Simulation summary

Crystal  Symmetry  Theory  Result
RbVS₃  Cmc2₁  r2SCAN + spin-orbit coupling  valence spin splitting 5 meV; valence spin splitting coefficient α 0.06 eV Å; conduction spin splitting 0.00 meV
Rb₅TcO₄F₂  Amm2  DFT-HSE06  calculated band gap 2.4 eV
Y₂NiPt  Pmc2₁  DFT-r2SCAN  width of hyperbolic range 0.00 eV; mean interband ε2 from 800 to 2500 nm 35
Zn₂Sn₂SbAs₃  C2  r2SCAN+rVV10  band centre from the valence band top (filled shells, Sb 5s) -9.38 eV; electrons per atom (filled shells, Sb 5p) 3.8; band centre from the valence band top (filled shells, Sb 5p) -2.64 eV; electrons per atom (filled shells, As 4s) 1.7; band centre from the valence band top (filled shells, As 4s) -11.13 eV; electrons per atom (filled shells, As 4p) 4.0
ScTa2Ru  Immm  DFT-r2SCAN  resistivity times mean free path along worst axis 18.4 ×10⁻¹⁶ Ω m²
Sc₂MgRh₄Zn  R3̄m  DFT-r2SCAN  volume 15 Å³ per atom
La2Y2Au3  I213  DFT-r2SCAN  mean Bader charge (La) 1.34 e; mean Bader charge (Y) 1.69 e; mean Bader charge (Au) -2.02 e
K₃YU₂Te₆  C2/m  r2SCAN+rVV10  hole mass (along a) 4.5 m_e; hole mass (along b) 4.7 m_e
MnNi2Ir  P4/mmm  DFT-r2SCAN  wavelength (dip in reflectance) 700 nm; reflectance (dip in reflectance) 60 %
CrSeS  P6̄m2  r2SCAN+rVV10  bulk over shear modulus 1.77; longitudinal sound speed 3.80 km/s; transverse sound speed 2.16 km/s; mean sound speed 2.40 km/s; Debye temperature 270 K; minimum lattice thermal conductivity 0.64 W/(m K)
Sc₂ZrRh₅Ge₂  P4/mbm  DFT-r2SCAN  plasma frequency 3.78 eV; rms Fermi velocity 5.04 ×10⁵ m/s; resistivity times mean free path 18.5 ×10⁻¹⁶ Ω m²; lowest plasma frequency 1.49 eV; highest plasma frequency 6.20 eV; resistivity times mean free path along best axis 7.21 ×10⁻¹⁶ Ω m²
GaIrSe₃  Pnma  r2SCAN shifted to the HSE06 gap  calculated onset above band gap 0.25 eV; onset of direct absorption at 10 per μm 2.77 eV; direct absorption at 589 nm 0.00 per μm; efficiency of an ideal solar cell 0.5 μm thick by direct absorption 11.5 %